Simulation summary

DFT (r2SCAN) predicts that an O atom (bonded to 1 Ga and 2 Zn at 1.84 to 2.00 Å) in low-density non-crystalline InGaZnO4 (mass density 4.75 g/cm³) (non-defective cell, melt-quench realization 8) (remark: such values missed their lab check; a learned potential made the glass) has a quadrupole coupling C_Q of ¹⁷O of 4.78 MHz and a field-gradient asymmetry η of 0.51.